Simulation summary

PET-OMat-S (machine-learned potential) gives L12 YAl3 an energy relative to the P63/mmc structure of 27.27 meV/atom.
HSE06 predicts that AuSn (space group P21/m) (remark: doubtful: it includes the strain energy of another functional's geometry) has an energy relative to the P63/mmc structure of 41.01 meV/atom.
r²SCAN predicts that Hf2N2S (space group Immm) has an energy relative to the P63/mmc structure of 40.23 meV/atom.
MS-B86bl gives RhAl3 (space group Pmmn) (remark: doubtful: it includes the strain energy of another functional's geometry) an energy relative to the P63/mmc structure of 59.59 meV/atom.